Calculated properties

* non-crystalline InGaZnO$_4$ formed by cooling at 3 kelvin per picosecond, Zn atom (bonded to 4 O; 2.54 Å from the defect) at interstitial H (charge -1; as a hydroxyl; nearest metals Ga at 2.5 Å, Zn at 2.5 Å, In at 2.6 Å, In at 2.6 Å and Zn at 3.3 Å): HSE06 on r2SCAN geometries (remark: such values missed their lab check; a learned potential made the glass; it may ionize in a larger cell; metals trap two of the electrons, and in HSE06 such forms are almost never as stable as charge +1) quadrupole coupling C_Q of ⁶⁷Zn 25.7 MHz
* hydroxylated (-111)-oriented monoclinic HfO$_2$ surface with 2.3 × 10¹⁴ terminal and 2.3 × 10¹⁴ bridging OH per cm², band of the skeletal bend at Si bonded to two C, N and O (the lower in wavenumber of 2 such; 2 modes per cell) at the reacting site after the step O-H* + SiMe2(NMe2)2 → O-SiMe2(NMe2)* + HNMe2, cell area 1.3 nm²: GGA-PBEsol (remark: not checked against measurements; the product may have lower forms; less sure, as it couples to atoms that were held; rough, from few k-points) infrared intensity (per cell, summed over both in-plane directions) 26 km/mol
* a-SiO$_2$ slab with 4.1 surface OH per nm², reaction O-H* + Zr(NMe2)4 → O-Zr(NMe2)3* + HNMe2 (Zr(NMe2)4 = tetrakis(dimethylamido)zirconium) at a full inhibitor layer of (dimethylamino)trimethylsilane (bound by SiMe3(NMe2) + H* → SiC3H9* + C2H7N; 2.8 per nm²), less one molecule per cell,, 1.45 nm² supercell: r2SCAN+rVV10 (remark: not checked against measurements; one patch of a glass that a learned potential made; the slab has a lower form) reaction energy (from the separated reactants to the adsorbed products) -1.85 eV, reaction energy (from the separated reactants to the separated products) -0.97 eV